Crystal & Space group & Case & Functional & Remark & Result \\
\hline
tetragonal Ag1 Cu1(0 0 1) slab & P4/nmm, tetragonal & - & RPBE & relaxed again to a volume 8% larger than its try's & DFT-RPBE adsorption energy E_ads of H 0.41 eV; E_ads of OH (RPBE) 0.55 eV; ΔE_H* − ΔE_OH* from RPBE -0.13 eV \\
Cd4BeTe5 & I-4 & neutral Te vacancy, Te-rich & r2SCAN+rVV10 & - & E_f 2.60 eV \\